First-principles data

Formula; Symmetry; System; Theory; Result
wolframite-type zinc tungstate; -; -2% biaxial strain in the (010) plane; r2SCAN meta-GGA; "hole effective mass mh* harmonically averaged over directions 1.031 m_e; total energy per atom referenced to zero strain 7.741 meV atom⁻¹; ⟨σ∥⟩ (tension positive) -5.687 GPa"
W3Se2Te4; P3m1; +0.8% uniaxial strain along [1-100]; r²SCAN+rVV10; "hole effective mass mh* harmonically averaged over directions 0.622 m_e; total energy per atom referenced to zero strain 0.681 meV atom⁻¹; σ (uniaxial, tension positive) 1.156 GPa"